Within r2SCAN meta-GGA, a Ru-on-Sn substitution in rutile tin dioxide (P42/mnm) (in its lowest form at each charge) (remark: the supercell may bias an open shell's anisotropy; not checked against measurements) is found to have a min eig(Pij), elastic dipole tensor, q = +1, EF − E_VBM = 0 (positive for expansion) of -8.7 eV, a second-largest principal value of the elastic dipole tensor Pij at q = +1 with the Fermi level at the valence band edge (positive sign for expansion) of -7.2 eV and an elastic dipole tensor, max. principal value (q = +1, EF at VBM, > 0 for expansion) of -3.7 eV.
A vacancy of Al in θ-Al2O3 (C2/m) (in its lowest form at each charge) was studied in DD-r2SCAN (remark: the supercell may bias an open shell's anisotropy; not checked against measurements), where its min eig(Pij), elastic dipole tensor, q = -2, EF − E_VBM = 0 (positive for expansion) equals -20.1 eV, its second-largest principal value of the elastic dipole tensor Pij at q = -2 with the Fermi level at the valence band edge (positive sign for expansion) equals 2.1 eV and its elastic dipole tensor, max. principal value (q = -2, EF at VBM, > 0 for expansion) equals 10.1 eV.
An oxygen divacancy in monoclinic zirconia (P21/c) (in its lowest form at each charge) was studied in DD-r2SCAN (remark: the supercell may bias an open shell's anisotropy; not checked against measurements), where its min eig(Pij), elastic dipole tensor, q = -1, EF − E_VBM = 0 (positive for expansion) equals -6.0 eV, its second-largest principal value of the elastic dipole tensor Pij at q = -1 with the Fermi level at the valence band edge (positive sign for expansion) equals -2.6 eV and its elastic dipole tensor, max. principal value (q = -1, EF at VBM, > 0 for expansion) equals 4.9 eV.
Within r2SCAN meta-GGA, the C–vacancy pair in diamond cubic silicon (in its lowest form at each charge) (remark: the spin is unsure) is found to have a lowest eigenvalue of the elastic dipole tensor in charge state 0 (positive for lattice expansion) of -31.2 eV, a P2 (q = 0), elastic dipole tensor eigenvalue with P1 ≤ P2 ≤ P3 (positive for expansion) of -16.1 eV and a maximum eigenvalue of the elastic dipole tensor Pij for q = 0 (positive = expansive) of -4.7 eV.
Within r2SCAN meta-GGA, a K-on-Zn substitution in wurtzite zinc oxide (in its lowest form at each charge) (remark: not checked against measurements) is found to have a min eig(Pij), elastic dipole tensor, q = -1, EF − E_VBM = 0 (positive for expansion) of 10.3 eV, a second-largest principal value of the elastic dipole tensor Pij at q = -1 with the Fermi level at the valence band edge (positive sign for expansion) of 10.8 eV and an elastic dipole tensor, max. principal value (q = -1, EF at VBM, > 0 for expansion) of 10.8 eV.
The complex formed by H at an interstitial site and interstitial N in wurtzite aluminum nitride (P63mc) (in its lowest form at each charge) was studied in DD-r2SCAN (remark: not checked against measurements), where its lowest eigenvalue of the elastic dipole tensor in charge state 0 (positive for lattice expansion) equals 10.6 eV, its P2 (q = 0), elastic dipole tensor eigenvalue with P1 ≤ P2 ≤ P3 (positive for expansion) equals 16.6 eV and its maximum eigenvalue of the elastic dipole tensor Pij for q = 0 (positive = expansive) equals 20.2 eV.
Within HSE06 hybrid DFT, B on C's site next to interstitial H in C (Fd-3m) (in its lowest form at each charge) (remark: the pair may not be bound) is found to have a min eig(Pij), elastic dipole tensor, q = -1, EF − E_VBM = 0 (positive for expansion) of 9.1 eV, a second-largest principal value of the elastic dipole tensor Pij at q = -1 with the Fermi level at the valence band edge (positive sign for expansion) of 9.2 eV and an elastic dipole tensor, max. principal value (q = -1, EF at VBM, > 0 for expansion) of 40.0 eV.
C on O's site next to Si on Hf's site in monoclinic HfO2 (P21/c) (in its lowest form at each charge) was studied in HSE06 hybrid DFT (remark: not checked against measurements), where its min eig(Pij), elastic dipole tensor, q = +2, EF − E_VBM = 0 (positive for expansion) equals -9.0 eV, its second-largest principal value of the elastic dipole tensor Pij at q = +2 with the Fermi level at the valence band edge (positive sign for expansion) equals -3.0 eV and its elastic dipole tensor, max. principal value (q = +2, EF at VBM, > 0 for expansion) equals 4.8 eV.
Within HSE06 hybrid DFT, vanadium (V, which isn't a vacancy) on Si's site in β-Si3N4 (P63/m) (in its lowest form at each charge) (remark: the supercell may bias an open shell's anisotropy; not checked against measurements) is found to have a lowest eigenvalue of the elastic dipole tensor in charge state 0 (positive for lattice expansion) of 6.7 eV, a P2 (q = 0), elastic dipole tensor eigenvalue with P1 ≤ P2 ≤ P3 (positive for expansion) of 8.9 eV and a maximum eigenvalue of the elastic dipole tensor Pij for q = 0 (positive = expansive) of 11.9 eV.
A Ti-on-Hf substitution in ordered Hf0.5Zr0.5O2 (Pc) (an ordered alloy, in its lowest form at each charge) was studied in HSE06 hybrid DFT (remark: the supercell may bias an open shell's anisotropy; not checked against measurements), where its min eig(Pij), elastic dipole tensor, q = -2, EF − E_VBM = 0 (positive for expansion) equals 0.0 eV, its second-largest principal value of the elastic dipole tensor Pij at q = -2 with the Fermi level at the valence band edge (positive sign for expansion) equals 7.2 eV and its elastic dipole tensor, max. principal value (q = -2, EF at VBM, > 0 for expansion) equals 9.1 eV.
Within r2SCAN meta-GGA, H at an interstitial site in zinc-blende boron nitride (in its lowest form at each charge) (remark: not checked against measurements) is found to have a min eig(Pij), elastic dipole tensor, q = -1, EF − E_VBM = 0 (positive for expansion) of 10.2 eV, a second-largest principal value of the elastic dipole tensor Pij at q = -1 with the Fermi level at the valence band edge (positive sign for expansion) of 10.2 eV and an elastic dipole tensor, max. principal value (q = -1, EF at VBM, > 0 for expansion) of 13.5 eV.
Within GGA-PBEsol, the Ga–vacancy pair in body-centered cubic molybdenum (in the lowest form on its migration path) (remark: this method missed its lab check) is found to have a lowest principal value of the force dipole tensor (positive when it dilates the crystal) of -13.4 eV, an intermediate principal elastic dipole component (sign convention: positive = expansive) of -11.6 eV and a highest principal component of the elastic dipole tensor, P_max (positive for expansion of the host) of -11.6 eV.